First-principles data

At the r²SCAN level, TiZn2Al5 (space group C2/m) (remark: metallic, and in good metals electrons carry most of the heat) shows a bulk over shear modulus of 1.80, a longitudinal sound speed of 5.86 km/s, a transverse sound speed of 3.31 km/s, a mean sound speed of 3.68 km/s, a Debye temperature of 437 K and a minimum lattice thermal conductivity of 1.1 W/(m K).

At the r²SCAN level, Cu15Nb2V3S20 (space group P-42m) shows a bulk over shear modulus of 1.62, a longitudinal sound speed of 4.52 km/s, a transverse sound speed of 2.63 km/s, a mean sound speed of 2.92 km/s, a Debye temperature of 320 K and a minimum lattice thermal conductivity of 0.74 W/(m K).

At the r²SCAN level, VPd5Ag2 (space group I4/mmm) (remark: metallic, and in good metals electrons carry most of the heat) shows a bulk over shear modulus of 2.75, a longitudinal sound speed of 4.64 km/s, a transverse sound speed of 2.29 km/s, a mean sound speed of 2.57 km/s, a Debye temperature of 309 K and a minimum lattice thermal conductivity of 0.83 W/(m K).

At the r²SCAN level, BaPdIn2Sn (space group I4mm) (remark: metallic, and in good metals electrons carry most of the heat) shows a bulk over shear modulus of 2.29, a longitudinal sound speed of 3.52 km/s, a transverse sound speed of 1.85 km/s, a mean sound speed of 2.07 km/s, a Debye temperature of 205 K and a minimum lattice thermal conductivity of 0.45 W/(m K).

According to r²SCAN, LaAg2Al10 (space group Fmmm) (remark: metallic, and in good metals electrons carry most of the heat) has a bulk over shear modulus of 2.20, a longitudinal sound speed of 5.57 km/s, a transverse sound speed of 2.97 km/s, a mean sound speed of 3.31 km/s, a Debye temperature of 377 K and a minimum lattice thermal conductivity of 0.94 W/(m K).

According to r²SCAN, BaCaSn6 (space group P-6m2) (remark: metallic, and in good metals electrons carry most of the heat) has a bulk over shear modulus of 2.80, a longitudinal sound speed of 2.90 km/s, a transverse sound speed of 1.43 km/s, a mean sound speed of 1.60 km/s, a Debye temperature of 154 K and a minimum lattice thermal conductivity of 0.33 W/(m K).

According to r²SCAN, Sm2Al3Ge4 (space group Cmce) (remark: metallic, and in good metals electrons carry most of the heat) has a bulk over shear modulus of 1.83, a longitudinal sound speed of 4.71 km/s, a transverse sound speed of 2.65 km/s, a mean sound speed of 2.94 km/s, a Debye temperature of 324 K and a minimum lattice thermal conductivity of 0.76 W/(m K).

At the r²SCAN level, Li8SnO6 (space group R-3) shows a bulk over shear modulus of 1.50, a longitudinal sound speed of 7.52 km/s, a transverse sound speed of 4.47 km/s, a mean sound speed of 4.94 km/s, a Debye temperature of 716 K and a minimum lattice thermal conductivity of 2.2 W/(m K).

At the r²SCAN level, CaAl11 (space group I41/amd) (remark: metallic, and in good metals electrons carry most of the heat) shows a bulk over shear modulus of 3.30, a longitudinal sound speed of 6.40 km/s, a transverse sound speed of 2.97 km/s, a mean sound speed of 3.35 km/s, a Debye temperature of 379 K and a minimum lattice thermal conductivity of 1.0 W/(m K).

According to r²SCAN, Co6Ga5Al (space group Cmmm) (remark: metallic, and in good metals electrons carry most of the heat) has a bulk over shear modulus of 1.93, a longitudinal sound speed of 5.98 km/s, a transverse sound speed of 3.31 km/s, a mean sound speed of 3.69 km/s, a Debye temperature of 485 K and a minimum lattice thermal conductivity of 1.4 W/(m K).

According to r²SCAN, Pd2Zn3 (space group R-3m) (remark: metallic, and in good metals electrons carry most of the heat) has a bulk over shear modulus of 3.43, a longitudinal sound speed of 4.46 km/s, a transverse sound speed of 2.04 km/s, a mean sound speed of 2.30 km/s, a Debye temperature of 284 K and a minimum lattice thermal conductivity of 0.82 W/(m K).

According to r²SCAN, BaCa2LaCu (space group P4/mmm) (remark: metallic, and in good metals electrons carry most of the heat) has a bulk over shear modulus of 1.78, a longitudinal sound speed of 3.37 km/s, a transverse sound speed of 1.91 km/s, a mean sound speed of 2.12 km/s, a Debye temperature of 186 K and a minimum lattice thermal conductivity of 0.34 W/(m K).

According to r²SCAN, ordered Rh2As0.8P0.2 (space group R-3m) (remark: metallic, and in good metals electrons carry most of the heat) has a bulk over shear modulus of 2.70, a longitudinal sound speed of 5.69 km/s, a transverse sound speed of 2.83 km/s, a mean sound speed of 3.18 km/s, a Debye temperature of 383 K and a minimum lattice thermal conductivity of 1.0 W/(m K).

At the r²SCAN level, Ba17Sr12 (space group R3m) (remark: metallic, and in good metals electrons carry most of the heat) shows a bulk over shear modulus of 2.26, a longitudinal sound speed of 2.24 km/s, a transverse sound speed of 1.18 km/s, a mean sound speed of 1.32 km/s, a Debye temperature of 98 K and a minimum lattice thermal conductivity of 0.16 W/(m K).

At the r²SCAN level, CsSO3F (space group P21/c) shows a bulk over shear modulus of 2.12, a longitudinal sound speed of 2.88 km/s, a transverse sound speed of 1.55 km/s, a mean sound speed of 1.73 km/s, a Debye temperature of 194 K and a minimum lattice thermal conductivity of 0.47 W/(m K).

At the r²SCAN level, Li2B3O4F3 (space group P212121) shows a bulk over shear modulus of 1.78, a longitudinal sound speed of 5.30 km/s, a transverse sound speed of 3.00 km/s, a mean sound speed of 3.34 km/s, a Debye temperature of 449 K and a minimum lattice thermal conductivity of 1.3 W/(m K).

At the r²SCAN level, Sc5Co4Rh (space group P4/mmm) (remark: metallic, and in good metals electrons carry most of the heat) shows a bulk over shear modulus of 1.63, a longitudinal sound speed of 5.77 km/s, a transverse sound speed of 3.35 km/s, a mean sound speed of 3.72 km/s, a Debye temperature of 442 K and a minimum lattice thermal conductivity of 1.1 W/(m K).

According to r²SCAN, rutile-type ZnF2 has a bulk over shear modulus of 3.12, a longitudinal sound speed of 5.81 km/s, a transverse sound speed of 2.75 km/s, a mean sound speed of 3.10 km/s, a Debye temperature of 408 K and a minimum lattice thermal conductivity of 1.2 W/(m K). In experiments on it, the longitudinal speed of sound is 5.737 km/s (rutile, 298 K, Hill average of single-crystal constants, ultrasonic pulse), the transverse speed of sound is 2.82 km/s (rutile, 296 K, isotropic Hill average from single-crystal elastic constants, ultrasonic pulse) and the Debye temperature is 416.9 K (rutile, 298 K, from elastic constants, Hill average of single-crystal constants).

According to r²SCAN, SrMg5Pt2 (space group Immm) (remark: metallic, and in good metals electrons carry most of the heat) has a bulk over shear modulus of 2.07, a longitudinal sound speed of 3.90 km/s, a transverse sound speed of 2.11 km/s, a mean sound speed of 2.36 km/s, a Debye temperature of 248 K and a minimum lattice thermal conductivity of 0.57 W/(m K).

According to r²SCAN, AgPtO2 (space group P2/m) has a bulk over shear modulus of 3.85, a longitudinal sound speed of 4.31 km/s, a transverse sound speed of 1.89 km/s, a mean sound speed of 2.14 km/s, a Debye temperature of 267 K and a minimum lattice thermal conductivity of 0.79 W/(m K).

According to r²SCAN, BaY4In5 (space group P4/mmm) (remark: metallic, and in good metals electrons carry most of the heat) has a bulk over shear modulus of 2.51, a longitudinal sound speed of 3.54 km/s, a transverse sound speed of 1.80 km/s, a mean sound speed of 2.02 km/s, a Debye temperature of 197 K and a minimum lattice thermal conductivity of 0.43 W/(m K).

At the r²SCAN level, Li2CdSn (space group F-43m) (remark: metallic, and in good metals electrons carry most of the heat) shows a bulk over shear modulus of 1.56, a longitudinal sound speed of 3.89 km/s, a transverse sound speed of 2.29 km/s, a mean sound speed of 2.54 km/s, a Debye temperature of 281 K and a minimum lattice thermal conductivity of 0.65 W/(m K).

At the r²SCAN level, PdPtZn4 (space group C2/m) (remark: metallic, and in good metals electrons carry most of the heat) shows a bulk over shear modulus of 3.14, a longitudinal sound speed of 4.37 km/s, a transverse sound speed of 2.07 km/s, a mean sound speed of 2.33 km/s, a Debye temperature of 287 K and a minimum lattice thermal conductivity of 0.81 W/(m K).

At the r²SCAN level, MoCo5 (space group P-62m) (remark: metallic, and in good metals electrons carry most of the heat) shows a bulk over shear modulus of 2.39, a longitudinal sound speed of 6.02 km/s, a transverse sound speed of 3.12 km/s, a mean sound speed of 3.49 km/s, a Debye temperature of 463 K and a minimum lattice thermal conductivity of 1.4 W/(m K).